Computed values

* monoclinic ZnBaSiO4 (space group Cm): r2SCAN hole mass (along b) 1.2 m_e, hole mass (at 12° from a) 3.9 m_e, hole mass (at 12° from the normal to the ab plane) 15 m_e
* monoclinic Rb6ICl5 (space group C2/m): r2SCAN+rVV10 mean Bader charge (Rb) 0.85 e, mean Bader charge (I) -0.79 e, mean Bader charge (Cl) -0.86 e
* tetragonal Cu2ScYAs4 (space group P4mm): r2SCAN resistivity times mean free path along worst axis 194 ×10⁻¹⁶ Ω m²
* triclinic C8H19N2O2PS2 (space group P-1): r2SCAN+rVV10 field gradient Vzz (P) -4.77 ×10²¹ V/m², field gradient's asymmetry (P) 0.14